Simulation summary

## hydroxylated wurtzite ZnO(0001), with 5.6 bridging OH per nm², surface Zn atom (bonded to 3 O, and to O of the adsorbate; 1.5 Å below the adsorbate-free surface's top heavy atom) beside the adsorbed product of the step O-Sn(iPr)(NMe2)2* + H2O → O-Sn(iPr)(NMe2)(OH)* + HNMe2 (earlier: Sn(iPr)(NMe2)3 binds at O-H and loses NMe2 as HNMe2), coverage 0.92 per nm²
r2SCAN+rVV10 results
remark: the slab has an unscreened polarization field; the product may have lower forms
shortest Zn-O bond distance: 1.93 Å
longest Zn–O bond: 1.96 Å
interatomic distance of the Zn-O bond (substrate to adsorbate): 1.99 Å